First-principles data

With DFT (r2SCAN), we obtain for a neutral La vacancy in MgLaCu (space group P-62m) (27-atom cell) a density of states within about 0.4 eV of the Fermi level of 0.814 states/eV per atom. Calculations on a neutral In-on-Au antisite in Na3AuIn2 (space group Fd-3m) (24-atom cell, from the pure elements) with GAM (remark: doubtful: it includes the strain energy of another functional's geometry) yield a formation energy of 1.0 eV. Calculations on SrIr2SnSb (space group P4/nmm) with DFT (PBEsol) yield a formation energy of -0.5 eV per atom. Calculations on Ba9In4 (space group I4/m, No. 87) with r2SCAN+SOC (remark: doubtful: it includes the strain energy of another functional's geometry) yield a formation energy of -0.4 eV per atom.